Computed values

[HSE06 at r2SCAN's lattice] CuAu-I ordered InGaAs2 (space group P-4m2), H in an interstitial position adjacent to a Sn-on-In substitution, layer-by-layer In/Ga ordering on (001) in place of the nearly random real alloy, charge q = 0, Cs-symmetric: length of the H–Sn bond at the defect center in a supercell of 64 lattice sites with single-k-point sampling = 1.820 Å